DFT results

compound; symmetry; system; theory; shear modulus [GPa]; Young's modulus [GPa]
Ir3Zn intermetallic; Pm-3m, No. 221; -; GGA-PBE; 88; 238
NbOCl3; P-421m; no spin; r2SCAN+rVV10; 11.8; 28.9